{"formula": "CoPS (cobalt phosphosulfide)", "sg": "P21/c", "xc": "mBJ", "lowest photon energy hν with α ≥ 10 μm⁻¹ [eV]": 1.947, "R at 589 nm [%]": 44.94, "refractive index n (λ = 589 nm)": 4.891, "extinction coefficient κ (λ = 589 nm)": 0.910, "refractive index n (λ = 193 nm)": 2.074, "extinction coefficient κ (λ = 193 nm)": 2.147}
{"formula": "In2Ge2O5", "sg": "P-3m1", "xc": "evGW@r2SCAN", "lowest photon energy hν with α ≥ 10 μm⁻¹ [eV]": 2.075, "R at 589 nm [%]": 29.65, "refractive index n (λ = 589 nm)": 3.290, "extinction coefficient κ (λ = 589 nm)": 0.550, "refractive index n (λ = 193 nm)": 1.638, "extinction coefficient κ (λ = 193 nm)": 2.069}
{"formula": "Te2O3F2", "sg": "P-1", "case": "+1.2% [100] uniaxial strain", "xc": "rev-vdW-DF2", "lowest photon energy hν with α ≥ 10 μm⁻¹ [eV]": 3.531, "R at 589 nm [%]": 16.74, "refractive index n (λ = 589 nm)": 2.385, "extinction coefficient κ (λ = 589 nm)": 0.000, "refractive index n (λ = 193 nm)": 2.116, "extinction coefficient κ (λ = 193 nm)": 1.451}
{"formula": "kesterite ZnCu2GeSe4", "xc": "SOGGA", "lowest photon energy hν with α ≥ 10 μm⁻¹ [eV]": 1.162, "R at 589 nm [%]": 26.82, "refractive index n (λ = 589 nm)": 2.899, "extinction coefficient κ (λ = 589 nm)": 0.803, "refractive index n (λ = 193 nm)": 1.978, "extinction coefficient κ (λ = 193 nm)": 2.122}
{"formula": "Cd3ZnS4", "sg": "R-3m", "xc": "B1WC", "lowest photon energy hν with α ≥ 10 μm⁻¹ [eV]": 3.305, "R at 589 nm [%]": 24.40, "refractive index n (λ = 589 nm)": 2.953, "extinction coefficient κ (λ = 589 nm)": 0.009, "refractive index n (λ = 193 nm)": 1.686, "extinction coefficient κ (λ = 193 nm)": 2.078}
{"formula": "Sr2Ca2Bi2Se", "sg": "I4/mmm", "xc": "r2SCAN", "lowest photon energy hν with α ≥ 10 μm⁻¹ [eV]": 1.641, "R at 589 nm [%]": 36.65, "refractive index n (λ = 589 nm)": 3.752, "extinction coefficient κ (λ = 589 nm)": 1.052, "refractive index n (λ = 193 nm)": 0.926, "extinction coefficient κ (λ = 193 nm)": 1.449}
{"formula": "Lu2Pt2O7", "sg": "Fd-3m", "case": "-3.6% biaxial strain parallel to (111), zero out-of-plane strain", "xc": "r2SCAN", "lowest photon energy hν with α ≥ 10 μm⁻¹ [eV]": 3.383, "R at 589 nm [%]": 21.65, "refractive index n (λ = 589 nm)": 2.741, "extinction coefficient κ (λ = 589 nm)": 0.000, "refractive index n (λ = 193 nm)": 2.020, "extinction coefficient κ (λ = 193 nm)": 1.337}
{"formula": "InAl4As4Sb", "sg": "I-4m2", "xc": "r2SCAN", "lowest photon energy hν with α ≥ 10 μm⁻¹ [eV]": 2.528, "R at 589 nm [%]": 31.85, "refractive index n (λ = 589 nm)": 3.587, "extinction coefficient κ (λ = 589 nm)": 0.117, "refractive index n (λ = 193 nm)": 1.193, "extinction coefficient κ (λ = 193 nm)": 2.666}